DFT results

| Formula | Space group | Functional | Frequency of the highest phonon mode [cm⁻¹] | Zone-center wavenumber νLO of the highest longitudinal mode [cm⁻¹] | Mean vibrational frequency [cm⁻¹] | ΘD from the first moment of the phonon DOS [K] | Largest phonon band gap [cm⁻¹] | Zero-point vibrational energy [meV/atom] |
|---|---|---|---|---|---|---|---|---|
| BaHgO2 | R-3m | r²SCAN | 708 | 707 | 222 | 426 | 279 | 41.3 |